Q: What does GGA-PBEsol give for InGaAl3P5 [R3m] (+3.6% biaxial strain in the (0001) plane)?
A: The electron effective mass is 0.15 m_e.

Task: estimate the r²SCAN+D3(BJ) result for copper(II) metasilicate [Pmma, no. 51] (remark: not the ground state; doubtful).
Answer: electron effective mass 2.50 m_e

Q: What does r²SCAN+rVV10 give for gallium monosulfide [R$\bar{3}$m, no. 166] (-1% biaxial strain in the (10-10) plane)?
A: The electron effective mass is 0.52 m_e.

Task: estimate the HSE06+D3 result for C$_6$H$_6$S$_6$ [P2$_1$/c, no. 14] (+2.4% uniaxial strain along [010], other dimensions held) (remark: doubtful: a control may not isolate what it is meant to, or may not be quite as described).
Answer: electron effective mass 1.57 m_e

Q: What does r²SCAN give for MgZn$_6$Te$_7$ [R3m, no. 160] (+0.75% biaxial strain in the (11-20) plane)?
A: The electron effective mass is 0.12 m_e.

Q: What does GGA-PBEsol give for Ga$_3$Al$_2$P$_4$Sb [Cm, no. 8]?
A: The electron effective mass is 0.36 m_e.

Task: estimate the LDA result for C13H10N4O5 [C2] (at 1.5 GPa) (remark: doubtful).
Answer: electron effective mass 3.06 m_e

Task: estimate the HSE06 result for Li3PSSe3 [Cm] (remark: doubtful).
Answer: electron effective mass 1.01 m_e

Q: What does r²SCAN+D3(BJ) give for Sr2CaCl6 [Immm] (remark: doubtful)?
A: The electron effective mass is 0.79 m_e.

Task: estimate the SCAN result for InGaS$_3$ [P6$_1$, no. 169].
Answer: electron effective mass 0.25 m_e

Task: estimate the HSE06+D3(BJ) result for C5H4Br2OS2 [C2/c] (at 2 GPa).
Answer: electron effective mass 0.98 m_e

Q: What does r²SCAN+D3(BJ) give for In$_2$Ga$_4$SeS$_5$ [Cm, no. 8] (+3.6% shear strain between [010] and [100])?
A: The electron effective mass is 0.20 m_e.

Task: estimate the GGA-PBEsol result for Ag4Cd2SiGeS8 [Pm] (+1% biaxial strain in the (001) plane).
Answer: electron effective mass 0.15 m_e

Task: estimate the HSE06+D3 result for tantalum(V) fluoride [P4/n, no. 85] (on the lattice of VF5) (remark: doubtful).
Answer: electron effective mass 5.47 m_e

Task: estimate the HSE06 result for CaGaAsO [P6$_3$mc, no. 186] (+1.5% shear strain between [0001] and [1-100]) (remark: doubtful).
Answer: electron effective mass 0.28 m_e

Q: What does TASK give for KAgO$_2$ [Pmmm, no. 47]?
A: The electron effective mass is 1.06 m_e.